Crystal	Symmetry	Case	Functional	Calculated lowest direct band-gap energy E_dir [eV]
TiZr2O6	Immm	at 3 GPa	r2SCANh	3.038